Computed values

At the r²SCAN level, Hf4Co2Ni2SiGe7 [Cm] shows a mean density of states in a window of roughly ±0.4 eV centred on EF of 0.404 states/eV per atom and a Hf₂CoNiSi₄–Hf₂CoNiGe₄ mixing energy (Pm endmembers as reference) of 7.673 meV per atom.
According to r2SCAN+D3(BJ), Zr₃TaSe₈ [R3̄m, rhombohedral] has a mean density of states in a window of roughly ±0.4 eV centred on EF of 0.306 states/eV per atom.
According to PBEsol, HoMn₂Si₂ [I4/mmm, tetragonal] has a mean density of states in a window of roughly ±0.4 eV centred on EF of 1.411 states/eV per atom, an electron spin polarization in an energy window around EF of -61.70 % and a maximum site-projected spin moment of 3.681 μB.
At the HLE17 level, Nb4Co3RuAl2 [C2] shows a mean density of states in a window of roughly ±0.4 eV centred on EF of 1.002 states/eV per atom.
According to PBEsol, Hf substituting for Sc in ScZrRuCo [P4mm] (1 in 8) has a mean density of states in a window of roughly ±0.4 eV centred on EF of 0.530 states/eV per atom, a cell spin magnetic moment of 0.000 μB and a maximum site-projected spin moment of 0.000 μB.
At the HSE06 level, Ni substituting for Rh (12-fold site) in LaSc2Rh9 [C2/m] (1 in 27) shows a mean density of states in a window of roughly ±0.4 eV centred on EF of 0.633 states/eV per atom.
According to LDA, PuB₂C [R3̄m, rhombohedral] has a mean density of states in a window of roughly ±0.4 eV centred on EF of 1.319 states/eV per atom, an electron spin polarization in an energy window around EF of 80.01 % and a maximum site-projected spin moment of 4.215 μB.
According to rev-vdW-DF2, Au₂Zn₃ [P3̄m1, trigonal] has a mean density of states in a window of roughly ±0.4 eV centred on EF of 0.332 states/eV per atom.
At the HSE06 level, CaPdCuZn [R3m] shows a mean density of states in a window of roughly ±0.4 eV centred on EF of 0.341 states/eV per atom.
At the PBEsol level, Sn substituting for Al (next to 6 Al and 6 Cu) in Ni3Cu3Al2 [P3m1] (12.5% Sn) shows a mean density of states in a window of roughly ±0.4 eV centred on EF of 0.783 states/eV per atom, an electron spin polarization in an energy window around EF of -36.34 %, a cell spin magnetic moment of 4.837 μB and a maximum site-projected spin moment of 0.594 μB.
According to r²SCAN, Cu6Hf2ZrAs6 [P-31m] has a mean density of states in a window of roughly ±0.4 eV centred on EF of 0.171 states/eV per atom and a Cu₂HfAs₂–Cu₂ZrAs₂ mixing energy (P3̄m1 endmembers as reference) of 0.585 meV per atom.
According to v2-sregTM, Ca2AgCu3Sn4 [C222] has a mean density of states in a window of roughly ±0.4 eV centred on EF of 0.390 states/eV per atom.